Computed values

rev-vdW-DF2 run on ZnCl adsorbed on Mo(110) (remark: some starts fell apart, so it may be short-lived) finished: shortest interfacial Zn–Mo bond, adsorbate Zn to surface Mo = 2.63 Å, shortest interfacial Cl–Mo bond, adsorbate Cl to surface Mo = 2.51 Å, Zn-Cl bond length of the adsorbed species = 2.42 Å